Calculated properties

Crystal; Space group; Case; Functional; Result; expt.
CoAl2; I4/mmm; on the lattice of RuAl2; HISS; computed band-gap energy 0.00 eV; -
Zr₃Sb₄; I4/mmm, tetragonal; -; PBEsol; N(E) within ~0.2 eV of EF 0.528 states/eV per atom; -
Ni₃CuNb₈; C2/m, monoclinic; -; MACE-MPA-0 (machine-learned potential); enthalpy of formation -0.05 eV atom⁻¹; -
zinc-blende CdSe; F4̄3m, cubic; -; GLLB-SC; directionally averaged hole effective mass (harmonic mean) 0.236 m₀; CdSe (P63mc): hole mass = 0.6 m_e
AgMg₂F₅; Cmcm, orthorhombic; -; HISS+SOC; computed lowest direct bandgap 5.266 eV; -
ZnAuNi₂; I4/mmm, tetragonal; -; PET-OMat-S (machine-learned potential); enthalpy of formation -0.11 eV atom⁻¹; -
Mg2PbHg2Te5; R3m; -; r2SCAN0; computed band-gap energy 1.58 eV; -
In₂Fe₅Si; Fmmm, orthorhombic; on the lattice of Fe5Al2Si; r2SCAN; "N(E) within ~0.4 eV of EF 0.823 states/eV per atom; spin polarization around the Fermi energy -21.35 %; largest local spin magnetic moment μ_spin 2.398 μB"; -
Mg4La2PtLi; Amm2; -; r2SCAN; "N(E) within ~0.2 eV of EF 0.547 states/eV per atom; shear modulus (VRH average) 21.98 GPa; Young's modulus (Voigt–Reuss–Hill average) 56.71 GPa; Poisson's ratio from the Hill-averaged bulk and shear moduli 0.290; longitudinal sound velocity vl (polycrystalline) 3.912 km/s; aggregate shear-wave velocity VS 2.126 km/s"; -
tetragonal MgF₂; -; -3% biaxial strain in the (001) plane; PBEsol; wavenumber of the lowest-lying optical phonon at the Brillouin zone centre (negative if imaginary) 51.96 cm⁻¹; -
Hg₂Pd₄Mg₃; P3̄m1, trigonal; -; MACE-MPA-0 (machine-learned potential); wavenumber of the lowest-lying optical phonon at the Brillouin zone centre (negative if imaginary) 35.75 cm⁻¹; -
CoTi₂N₂; I4/mmm, tetragonal; -; MACE-MPA-0 (machine-learned potential); bulk modulus B 241 GPa; -
C₆H₁₀O₆; C2, monoclinic; at 4 GPa; GW (G0W0@HSE06); computed band-gap energy 8.07 eV; -
Zr2AgAuZn4; Amm2; -; r2SCAN; N(E) within ~0.2 eV of EF 0.446 states/eV per atom; -
Al₂O₃; Pbcn, orthorhombic; -; PBEsol; directionally averaged hole effective mass (harmonic mean) 1.074 m₀; -
BiLaS; P4/nmm, tetragonal; -2.4% biaxial strain in the (001) plane; r2SCAN; "elastic strain energy 20.09 meV per atom; mean in-plane stress σ∥ (positive = tensile) -4.936 GPa"; -